Calculations on oxygen vacancy with incorporated hydrogen near the interface between amorphous HfO2 and the amorphous Al2O3 beneath it (at a depth of 5.5 Å in amorphous HfO2 from interface 1) with r2SCAN meta-GGA (remark: one site in one model; includes a wider rearrangement of the stack; not checked against measurements) yield a binding energy relative to interstitial H 5.8 Å into amorphous HfO2, bound positive, Fermi level at the amorphous HfO2 conduction band edge of -0.11 eV.